{"formula": "strontium calcium vanadium oxide (SrCa2V2O8)", "sg": "R-3, rhombohedral", "xc": "r2SCAN+U", "V/N [Å³ per atom]": 13.1}
{"formula": "lanthanum rhodium selenide (La3RhSe2)", "sg": "Immm, orthorhombic", "xc": "r²SCAN", "V/N [Å³ per atom]": 28.3}
{"formula": "GeSb3Te6", "sg": "R3", "xc": "rev-vdW-DF2", "V/N [Å³ per atom]": 34.0}
{"formula": "Na2MgHf(PO4)2(SO4)", "sg": "Cc", "xc": "PBE0", "V/N [Å³ per atom]": 13.2}
{"formula": "hafnium iron germanide (HfFeGe)", "sg": "P-62m, hexagonal", "xc": "r²SCAN", "V/N [Å³ per atom]": 15.5}
{"formula": "Fe-Al compound Fe8Al", "sg": "I4/mmm, tetragonal", "xc": "r²SCAN", "V/N [Å³ per atom]": 11.9}
{"formula": "cadmium beryllium selenide (Cd3BeSe4)", "sg": "P-43m, cubic", "xc": "r²SCAN", "V/N [Å³ per atom]": 25.4}
{"formula": "Li-In compound Li8In3", "sg": "R-3m, rhombohedral", "xc": "r2SCAN+rVV10", "V/N [Å³ per atom]": 18.2}